Calculated properties

Calculations on the reaction SiI3* → SiI2* + I* on Si-terminated ZrSi2(021) (axes c < a < b) with harmonic transition-state theory on rev-vdW-DF2 (remark: this method missed its lab check on barriers; no saddle, as the path falls straight to the products) yield a log10 of the forward rate constant in s⁻¹ (200 °C) of 13.0, a log10 of the forward rate constant in s⁻¹ (300 °C) of 12.9, a log10 of the forward rate constant in s⁻¹ (400 °C) of 12.9 and a log10 of the backward rate constant in s⁻¹ (300 °C, per site at unit coverages) of 4.7.

Calculations on polar o-HfO₂ with 9.38% of the cations replaced by Si (fully relaxed, single Hf₂₉Si₃O₆₄ SQS) with r2SCAN+rVV10 (remark: not checked against measurements; the polar phase is strongly distorted) yield a lattice constant a of 5.293 Å, a lattice constant b of 4.953 Å and a lattice constant c of 5.017 Å.

Calculations on a free-standing 0.47 nm thick (100) film of Mo (space group Im-3m) (3 atomic layers) with PBEsol on rescaled r2SCAN geometries yield a largest atomic magnetic moment of 0.57 μB, a lowest atomic magnetic moment (negative if opposed to the largest) of -0.08 μB and a net sum of the atomic magnetic moments (per 3-atom cell) of 1.06 μB.

Calculations on an isolated pair of neutral C and Br atoms (lowest electronic state found, spin-unrestricted) with scalar-relativistic r2SCAN yield an expectation value of S² (0.125 Å apart) of 3.75, an expectation value of S² (0.15 Å apart) of 3.75, an expectation value of S² (0.2 Å apart) of 3.76, an expectation value of S² (0.25 Å apart) of 3.76, an expectation value of S² (0.3 Å apart) of 3.76 and an expectation value of S² (0.35 Å apart) of 3.75.